Calculated properties

Q: What does r2SCAN+rVV10 give for the band of the O-H stretch of hydrogen-bonded OH bonded to Si (the lower in wavenumber of 2 such; one mode per cell) at the reacting site after the step O-H* + O-Hf(C5H5)(NMe2)2* → (O)2Hf(C5H5)(NMe2)* + HNMe2 (earlier: HfCp(NMe2)3 binds at O-H and loses NMe2 as HNMe2) on amorphous SiO₂ surface carrying 4.1 × 10¹⁴ OH/cm² (cell area 1.5 nm²) (remark: such values missed their lab check in r2SCAN+rVV10; one small patch, and a learned potential made the glass; the product may have lower forms; rough for a hydrogen-bonded group)?
A: The band position with Morse anharmonic correction is 2870 cm^-1.

Task: estimate the transition-state theory on RPBE//r2SCAN+rVV10 result for the ligand transfer F* + AlH(CH3)2 → H* + AlF(CH3)2, which hands H to a top Hf atom (originally bonded to 5 F and 1 O) on amorphous HfO2 with 6.7 F per nm² (1.19 nm² cell) (remark: r2SCAN+rVV10 missed its lab check on barriers; a higher saddle may lie on the way; a lower path may exist; one patch of a glass that a learned potential made; the barrier may be largely the molecule's release from another site; the products lie above the transition state; the surface is metastable, as it has a lower form).
Answer: log10(rate/s⁻¹) per free site, from the gas at 1 Torr and 350 °C -7.8, common logarithm of the elementary-step rate constant in s⁻¹ at 150 °C, referenced to the adsorbed state -8.4, common logarithm of the elementary-step rate constant in s⁻¹ at 250 °C, referenced to the adsorbed state -4.5 and common logarithm of the elementary-step rate constant in s⁻¹ at 350 °C, referenced to the adsorbed state -1.8

Task: estimate the PBEsol ΔSCF on r2SCAN+rVV10 geometries result for a Hf atom (in C11H13Hf; bonded to 11 C, and to O of the surface) of reacted HfCp2Me2 (split into C11H13Hf (on O) and CH3 (on Ru)) on Ru(0001) with one hcp-bound O atom per four top-layer Ru atoms (2×2 periodicity) (coverage 0.99 × 10¹⁴ cm⁻²) (remark: its lab check passed, but had no case like this; its calibration, in a metal, may not carry over; other products may be lower; less sure for a transition metal in a compound).
Answer: binding energy Eb of the hafnium 4f7/2 level with respect to the Fermi energy after calibration to one experimental line 15.40 eV

Q: What does PBEsol give for the band of the Si-H stretch of SiH bonded to three Si (5 modes per cell) at the reacting site before the step Si-H* + Hf(NEtMe)4 → Si-Hf(NEtMe)3* + HNEtMe on H-terminated Si(111) (one H per surface Si atom) (cell area 1.2 nm²)?
A: The intensity-weighted band centre (harmonic) is 2090 cm^-1.

Q: What does scalar-relativistic ωB97M-V give for the Sc + Cs system (two neutral atoms in free space) (lowest electronic state found, head-on collision, vs. center-of-mass energy) (remark: not checked against measurements)?
A: The internuclear separation at closest approach for E = 1000 eV is 0.614 Å and the internuclear separation at closest approach for E = 3000 eV is 0.4265 Å.

Q: What does LAK on r2SCAN geometries give for an O atom (bonded to 1 In, 1 Ga and 2 Zn; 3.15 Å from the defect) at interstitial H (charge -1; as H on metal; nearest metals Ga at 1.6 Å, Ga at 2.0 Å, In at 2.6 Å, Zn at 3.5 Å and Zn at 3.5 Å) in a-InGaZnO₄ (cooling rate 270 K/ps) (remark: such values missed their lab check; a learned potential made the glass; usually not the lowest form at this charge; the sign means little, as η is near 1)?
A: The ¹⁷O QCC (C_Q) is 1.39 MHz.

Task: estimate the HISS result for carbon on oxygen's site with extra hydrogen near the interface of amorphous SiO₂ on amorphous InGaZnO₄, model 2 (within non-crystalline SiO₂, 1.7 Å from interface no. 1) (remark: one site in one model; a metastable level in HSE06; the passivant doesn't stay bonded at the defect; includes a wider rearrangement of the stack; its depth differs with its charge; the same calculation in HSE06 missed its lab check).
Answer: +3/+2 trap level above the valence band edge of amorphous InGaZnO₄ 1.86 eV

Q: What does r²SCAN give for SiC in P63mc (4H polytype, in compression along [10-10], other stresses relaxed)?
A: The frequency of the softest non-translational phonon mode in a small supercell under 16% compressive strain (negative values denote imaginary modes) is 5.31 THz.